At the DFT (LDA) level, MoCoGaC [No. 187] (remark: doubtful: it includes the strain energy of another functional's geometry) shows a ΔE relative to P3̄m1 of 11.68 meV/atom.

At the RPA@r²SCAN level, Nb2CSe2 [R-3m] (started as C2/m) shows a ΔE relative to P3̄m1 of 2.68 meV/atom.

At the GAM level, CdI2-type nickel dioxide (initial space group C2/m) (remark: doubtful: it includes the strain energy of another functional's geometry) shows a ΔE relative to P3̄m1 of -0.01 meV/atom.

At the TM level, Ge3Sn4 [R3c] (remark: doubtful: it includes the strain energy of another functional's geometry) shows a ΔE relative to P3̄m1 of 19.70 meV/atom.

According to PBEsol+D3(BJ), ZnAs2 [Pa-3] (remark: doubtful: it includes the strain energy of another functional's geometry) has a ΔE relative to P3̄m1 of 54.78 meV/atom.

At the RPA@r²SCAN level, MgTe (magnesium telluride) [No. 225] shows a ΔE relative to P3̄m1 of -24.13 meV/atom.

According to RPA@r²SCAN, Sn₃Se₂Te [No. 164] (initial space group P3m1) has a ΔE relative to P3̄m1 of -0.18 meV/atom.

At the HSE06+D3(BJ) level, SbS [P63mc] (remark: doubtful: it includes the strain energy of another functional's geometry) shows a ΔE relative to P3̄m1 of 556.3 meV/atom.